Simulation summary

In2P2O7 (P21/c) was studied in r2SCAN, where its band-gap shift per unit pressure equals -53.9 meV/GPa, its computed change in band gap per unit volumetric strain equals 2.71 eV, its computed V(∂Eg^dir/∂V) equals 2.69 eV and its bulk modulus −V(∂P/∂V) equals 50.3 GPa.
Within r2SCAN, Bi2O2S (C2/c) is found to have a band-gap shift per unit pressure of -204 meV/GPa, a computed change in band gap per unit volumetric strain of 4.29 eV, a computed V(∂Eg^dir/∂V) of 2.97 eV and a bulk modulus −V(∂P/∂V) of 21.1 GPa.